With DFT-LDA, we obtain for the (11$\bar{2}$0) facet of rhombohedral Sn$_{2}$SeTe in R$\bar{3}$m (4.4 Å slab) an ionization potential of 5.09 eV.